## Pd13Tl9 in P-3m1, neutral Pd vacancy (site 1 of 4), 44-atom cell
BEEF-vdW results
average DOS within approximately ±0.4 eV of the Fermi level: 0.380 states/eV per atom

## tetragonal Ti₂NiAl in I4/mmm, neutral nickel vacancy, supercell of 32 atoms
HISS results
average DOS within approximately ±0.4 eV of the Fermi level: 0.634 states/eV per atom

## tetragonal Sc₂PAs in P4/mmm, neutral interstitial hydrogen atom, supercell of 32 atoms
DFT-r2SCAN results
average DOS within approximately ±0.4 eV of the Fermi level: 0.138 states/eV per atom

## orthorhombic TiMoCo₆ in Pmm2, neutral molybdenum-on-titanium antisite defect, supercell of 32 atoms
DFT-PBEsol results
average DOS within approximately ±0.4 eV of the Fermi level: 1.212 states/eV per atom
spin polarisation of the electronic states near the Fermi level: -8.38 %
cell spin magnetic moment: 8.949 μ_B
largest local magnetic moment (spin contribution): 0.617 μ_B

## UNiGa5 in P4/mmm
DFT (LDA) results
remark: not the ground state
average DOS within approximately ±0.4 eV of the Fermi level: 1.105 states/eV per atom
spin polarisation of the electronic states near the Fermi level: 12.97 %
largest local magnetic moment (spin contribution): 0.333 μ_B

## orthorhombic Co₅Ge in Cmmm
DFT (LDA) results
average DOS within approximately ±0.4 eV of the Fermi level: 1.422 states/eV per atom
spin polarisation of the electronic states near the Fermi level: -43.42 %
largest local magnetic moment (spin contribution): 1.356 μ_B

## rhombohedral Ti₂Cr₂CN₃ in R3̄m
DFT-HSE06 results
average DOS within approximately ±0.4 eV of the Fermi level: 0.294 states/eV per atom
spin polarisation of the electronic states near the Fermi level: 30.29 %
largest local magnetic moment (spin contribution): 2.570 μ_B

## tetragonal Nb₄Mo₅ in I4/mmm, hafnium replacing niobium, substitution level 1/12
DFT-PBEsol results
average DOS within approximately ±0.4 eV of the Fermi level: 0.622 states/eV per atom

## InSn3 in I4/mmm, Pb substituting for In, 1 in 8
DFT-r2SCAN results
remark: doubtful
average DOS within approximately ±0.4 eV of the Fermi level: 0.458 states/eV per atom

## monoclinic Ta₅WC₆ in C2/m, neutral tantalum vacancy (site 2 of 3), supercell of 36 atoms
DFT-HSE06 results
average DOS within approximately ±0.4 eV of the Fermi level: 0.198 states/eV per atom

## trigonal Ti₃W₃Al₂C₄ in P3m1, molybdenum replacing titanium (site 3 of 3), Mo doping level: 16.7%
DFT-r2SCAN results
average DOS within approximately ±0.4 eV of the Fermi level: 0.471 states/eV per atom

## rhombohedral MnCr₂GeSe₆ in R3, neutral interstitial xenon atom, supercell of 30 atoms
optB88-vdW results
average DOS within approximately ±0.4 eV of the Fermi level: 0.475 states/eV per atom
spin polarisation of the electronic states near the Fermi level: 19.15 %
cell spin magnetic moment: 28.25 μ_B
largest local magnetic moment (spin contribution): 3.888 μ_B

## tetragonal Sc₄BiSb₂ in I4̄2d, germanium replacing antimony, substitution level 1/8
DFT-PBEsol results
average DOS within approximately ±0.4 eV of the Fermi level: 0.938 states/eV per atom

## triclinic Zr₃Ta₄C₇ in P1̄, neutral carbon vacancy (site 1 of 4), supercell of 42 atoms
r²SCAN+SOC results
average DOS within approximately ±0.4 eV of the Fermi level: 0.230 states/eV per atom

## Ti4ZnN3 in P63/mmc
DFT-PBEsol results
average DOS within approximately ±0.4 eV of the Fermi level: 0.468 states/eV per atom

## Ta2Se in P4/nmm, Ag substituting for Ta (13-fold site), 1 in 16
DFT-HSE06 results
average DOS within approximately ±0.4 eV of the Fermi level: 0.354 states/eV per atom